DFT results

Calculations on the gas-phase addition RuO4 + HF → RuO3(OH)F with transition-state theory with Eckart tunneling on PW6B95-D3(BJ)//ωB97X-D3(BJ) (remark: not checked against measurements; may be far slower at low pressure) yield a log10 rate constant (cm3 molecule-1 s-1, 100 °C, high-P limit) of -27.5, a log10 rate constant (cm3 molecule-1 s-1, 200 °C, high-P limit) of -24.3, a log10 rate constant (cm3 molecule-1 s-1, 300 °C, high-P limit) of -22.2 and a log10 rate constant (cm3 molecule-1 s-1, 400 °C, high-P limit) of -20.7.
Calculations on a single Au adatom on Ru(0001) with both in-plane lattice constants reduced by 3% with r²SCAN+rVV10 yield a nearest-neighbor Ru distance at the saddle point of the minimum-barrier hop of 2.61 Å, a height above the topmost atom of the clean surface at the saddle point of the lowest-barrier hop of 2.22 Å, a Bader charge at the transition state of the lowest-barrier hop of -0.24 e and a size of the adatom's Hirshfeld spin moment at the activated state of the easiest hop of 0.00 μ_B.
Calculations on interstitial hydrogen near the interface between GeO2 and Ge(111) (bonded to 2 Ge (charge +1) or 1 Ge (charge -1), 6.2 Å into Ge from interface 1) with HISS (remark: one site in one model; a metastable level in HSE06; the same calculation in HSE06 missed its lab check) yield an ε(+1/0) − E_VBM, Ge of 0.70 eV and an ε(0/-1) − E_VBM, Ge of 0.36 eV.
Calculations on Mg diffusion along the Σ11 (113)[1-10] symmetric tilt grain boundary in fcc Cu with DFT-PBEsol (remark: the same calculation in r2SCAN missed its lab check) yield an activation enthalpy of diffusion in the [1-10] direction, including any defect formation enthalpy of 1.45 eV, an activation enthalpy of diffusion in the [33-2] direction, including any defect formation enthalpy of 1.81 eV, a minimum activation energy over directions, referenced to bulk diffusion of -0.43 eV and a ΔQ + E_seg for the direction of lowest activation energy, with ΔQ = Qgb − Q_bulk of -0.68 eV.
With rev-vdW-DF2, we obtain for the reaction 1/2 [CoCl2]2(g) + 5 SiH3Cl(g) → CoSi2(s) + 1/2 SiCl4(g) + 5/2 SiCl2(g) + 15/2 H2(g) (remark: this method missed its lab check, putting depositions too far uphill) an electronic energy of reaction of -0.81 eV, a Gibbs reaction energy at 200 °C, all gases at 1 bar each of -3.62 eV, a Gibbs reaction energy at 300 °C, all gases at 1 bar each of -4.14 eV and a Gibbs reaction energy at 400 °C, all gases at 1 bar each of -4.66 eV.
Calculations on tetragonal (P42/nmc) ZrO2 with Sr on 3.12% of the cation sites, compensating vacancies on 1.56% of the O sites and uncompensated vacancies on 3.12% of the O sites (stress-free, one quasi-random Zr31SrO61 cell) with r²SCAN+rVV10 (remark: not checked against measurements) yield a polycrystalline bulk modulus in the Hill approximation of 161 GPa and a Hill shear modulus, GH of 55 GPa.
Calculations on an O atom (bonded to 2 Ga and 1 Zn at 1.83 to 1.88 Å) in amorphous gallium-zinc oxide (5:1 Ga:Zn) (melt-quench model no. 8, without defects) with LAK on r²SCAN geometries (remark: such values missed their lab check; a learned potential made the glass) yield a ¹⁷O QCC (C_Q) of 4.41 MHz.
Calculations on niobium nitride (NbN) (Fm-3m, #225) ((110)[1-10] shear superimposed on a constant hydrostatic tensile stress of 2 GPa, other stress components relaxed, stress and strain relative to the hydrostatic state) with DFT (r2SCAN) (remark: not checked against measurements; in r2SCAN the structure is unstable, or nearly so, even before it's strained; earlier instabilities weren't tested) yield an ideal shear strength (ISS) taken as the first peak in true stress of 24.5 GPa and a γ_eng at τ_peak of 17.5 %.